r2SCAN+rVV10 predicts that copper at the gallium position in GaAlSb₂ [P-4m2] (atomically ordered alloy) (remark: the spin is unsure) has an unpaired electron number in the q = -1 state of 1, an unpaired electron number in the q = -2 state of 0.0 and a μ_Cu in the PAW sphere at defect charge state q = -1 of 0.11 Bohr magnetons.
r2SCAN meta-GGA gives lanthanum at the silicon position in Si₂CN₄ [Aea2] (remark: a lower state may be missing) an unpaired electron number in the q = -3 state of 0.0.